Simulation summary

compound  space group  theory  result
ScIrPdAl  F-43m  r²SCAN  real part of the relative permittivity at 633 nm -2.7; imaginary dielectric function ε2(633 nm) 9.3
Ba₂Rh₅Sn₄  Fmmm  r²SCAN  DOS(EF) (with SOC) 0.51 per eV per atom